TmCoC$_2$ in Amm2, No. 38, (111)-oriented surface by r2SCAN -> ΔE$_{ads}$ of undissociated NH$_3$ at the r²SCAN level -0.99 eV